First-principles data

FeRuP4 (space group P2/m) was studied in r2SCAN, where its E_f equals -0.54 eV per atom.

Tl3CdFe2F9 (space group C2) was studied in r²SCAN+U, where its largest sphere-integrated spin magnetisation equals 3.45 μ_B, its average spin splitting within 1 eV below the valence band maximum equals 0.006 eV, its mean spin splitting ⟨ΔEs⟩ of the empty bands (lowest 1 eV) equals 0.064 eV and its energy change from the most favourable altermagnetic order to the most favourable competing order equals 1.1 meV per magnetic atom.

Tl2PdSe2 (space group Pbam) was studied in r²SCAN+rVV10, where its density of electronic states at εF equals 0.079 per eV per atom.

Within r2SCAN, TiPt7 (space group I4/mmm) (remark: metallic, and in good metals electrons carry most of the heat) is found to have a ratio of bulk to shear moduli (K/G) of 3.05, a P-wave velocity VP of 4.40 km s⁻¹, a transverse sound velocity of 2.10 km s⁻¹, an average acoustic velocity of 2.36 km s⁻¹, a Debye temperature of 284 K and a minimum lattice thermal conductivity κ_min of 0.78 W/mK.

Within r²SCAN+rVV10 shifted to the HSE06 gap, C6H4ClCu2N5 (space group Cc) is found to have a long-wavelength index of refraction of 2.04, an optical dielectric constant of 4.17, a refractive index n (λ = 589 nm) of 2.18, a zero-frequency electronic birefringence Δn(0) of 0.503, a birefringence Δn at 589 nm of 0.656 and a direct absorption onset at α = 1 μm⁻¹ of 2.57 eV.

La3Co7Pd2 (space group R-3m) was studied in r2SCAN, where its density of electronic states at εF equals 0.32 per eV per atom.

Within r2SCAN, CaCuAs2 (space group Pnma) is found to have a L* of 64, a CIELAB red-green coordinate a* of 0.00, a color parameter b* of -9 and a C* value in CIELAB color space of 9.

TlVCl4 (space group I41/amd) was studied in r²SCAN+U+rVV10, where its electron mass m* in the basal (ab) plane equals 8.3 mₑ and its me*[001] equals 8.3 mₑ.

DyMnB4 (space group Pbam) was studied in r2SCAN, where its ⟨q_Bader⟩(Dy) equals 1.66 e, its ⟨q_Bader⟩(Mn) equals 0.71 e and its ⟨q_Bader⟩(B) equals -0.59 e.

Na2PbSnF6 (space group R3) was studied in r2SCAN, where its Sn–F nearest-neighbor distance equals 2.14 angstrom, its Na–F nearest-neighbor distance equals 2.22 angstrom and its Pb–F nearest-neighbor distance equals 2.29 angstrom.

Within r2SCAN, FeNi2Zn (space group I4/mmm) is found to have a Fe–Ni nearest-neighbor distance of 2.49 angstrom and a Ni–Zn nearest-neighbor distance of 2.49 angstrom.

RbTiI3 (space group P1) was studied in r²SCAN+U+rVV10, where its mean-field transition temperature TMF equals 283 K, its Weiss temperature θW equals -270 K and its bandwidth of the spin-wave dispersion equals 73 meV.

Sr3Al2O5Cl2 (space group P212121) was studied in r²SCAN shifted to the HSE06 gap, where its long-wavelength index of refraction equals 1.70, its optical dielectric constant equals 2.88, its refractive index n (λ = 589 nm) equals 1.72, its zero-frequency electronic birefringence Δn(0) equals 0.001, its birefringence Δn at 589 nm equals 0.001 and its Abbe number equals 53.

Cs2PbCdF6 (space group Fm-3m) was studied in r2SCAN, where its ⟨q_Bader⟩(Cs) equals 0.92 e, its ⟨q_Bader⟩(Pb) equals 1.58 e, its ⟨q_Bader⟩(Cd) equals 1.49 e and its ⟨q_Bader⟩(F) equals -0.82 e.

Within r2SCAN, Y3P2S (space group Immm) is found to have a volume per atom of 22.3 Å^3/atom.

Within r²SCAN+rVV10, Sr6Sb2N (space group P21/c) is found to have a ⟨q_Bader⟩(Sr) of 1.22 e, a ⟨q_Bader⟩(Sb) of -2.25 e and a ⟨q_Bader⟩(N) of -2.00 e.